[transition-state theory on optB88-vdW//r2SCAN+rVV10] OH-terminated amorphous TiO2 (4.1 OH nm⁻²), reaction O-H* + Hf(NMe2)4 → O-Hf(NMe2)3* + HNMe2 (Hf(NMe2)4 = tetrakis(dimethylamido)hafnium) at a full inhibitor layer of acetylacetone (enol) (bound by Hacac + OH* → C5H7O2* + H2O; 2.0 per nm²), 10 Pa gas pressure, 1.46 nm² cell (remark: not checked against measurements; one patch of a glass that a learned potential made; with estimated vibrations): log10 of the net rate per site in s⁻¹ at 150 °C, for this reaction in the absence of competing ones = 0.8, log10 of the net rate per site in s⁻¹ at 250 °C, for this reaction in the absence of competing ones = -0.7, log10 of the net rate per site in s⁻¹ at 350 °C, for this reaction in the absence of competing ones = -1.7
[rev-vdW-DF2] antiparallel bilayer of WS2 sliding from AbA BaB to AbA CbC stacking, site letters run upward through the stack, cations lowercase and anions uppercase (remark: not checked against measurements): unit-cell parameter frozen at the single-layer value = 3.170 angstrom